[GGA-PBEsol] Mn3/Cu(100), most stable configuration found, no reaction with the surface (remark: the same calculation in r2SCAN+rVV10 missed its lab check): binding energy per atom relative to isolated adatoms (positive = bound) = 0.32 eV, dissociation energy for loss of one atom as an isolated adatom = 0.52 eV, average binding energy per atom of the supported cluster, free-atom reference (positive = bound) = 3.36 eV
[HSE06 ΔSCF on r²SCAN+rVV10 geometries] Si0.5Ge0.5(100)-(2×1), with one Cl on each dimer atom, C atom (in C4H10Ga; bonded to 3 H and C; one of 2 alike) of reacted GaEt3 (split into C4H10ClGa (with Cl from the slab, on Cl) and C2H5 (on Ge)), coverage 0.82 per nm² (remark: not checked against measurements; one random arrangement of the alloy; other products may be lower): C 1s XPS chemical shift vs. C bonded to 3 H and one C in gaseous TEGa = -0.25 eV